At the PBEsol on HSE06 bands + SOC level, Sc2GaAlN4 (scandium gallium aluminum nitride) (No. 82) (+0.8% equibiaxial strain in (001)) shows a spherically averaged electron mobility μ_n (300 K) of 73.46 cm² V⁻¹ s⁻¹, an electron mobility (strain-plane average, 300 K) of 74.23 cm² V⁻¹ s⁻¹ and an out-of-plane component of the electron mobility μ_n under in-plane strain (300 K) of 71.91 cm² V⁻¹ s⁻¹.
According to PBEsol on HSE06 bands + SOC, Sr2SSe (No. 166) has a spherically averaged electron mobility μ_n (300 K) of 50.40 cm² V⁻¹ s⁻¹, an electron mobility perpendicular to the c axis at 300 K of 50.49 cm² V⁻¹ s⁻¹ and an electron mobility (∥ c, 300 K) of 50.23 cm² V⁻¹ s⁻¹.